DFT results

| crystal | system | method | remark | result |
|---|---|---|---|---|
| surface-bound Mo(CH3C(O)CHC(CH2)O) on molybdenum (111) | - | RPBE//rev-vdW-DF2 | the same calculation in rev-vdW-DF2 missed its lab check | formation energy referenced to solid Mo and gas-phase CH4, H2O and H2 5.13 eV |
| polar orthorhombic (Pca21) HfO2 with uncompensated vacancies on 3.12% of the O sites | (111) film at +2% biaxial strain, Hf32O62 cell | GGA-PBEsol | not checked against measurements | ε_r^S (static, mean) 24.8; static dielectric constant perpendicular to the film plane at constant strain 22.9; mean optical dielectric constant 5.54; ε_aa(0) at fixed strain, a being the long axis 21.7; static dielectric constant along b at fixed strain 27.5; polar-axis (c) static dielectric constant, strain-clamped 25.3 |
| W(110) at a terrace loading of 0.9 Cl/nm² | etch step *WCl4 + *Cl → WCl5(g) (the W is an adatom, and takes Cl from the terrace), 1.13 nm² cell | r2SCAN+rVV10 | not checked against measurements; the open-shell product is less sure | ΔE_r for forming the separated products 7.01 eV |
| 2V_S (adjacent, same sublayer) in free-standing monolayer 1T-PtS2 | - | rev-vdW-DF2 | not checked against measurements | complex binding energy for neutral defects (> 0 is attractive) -0.03 eV |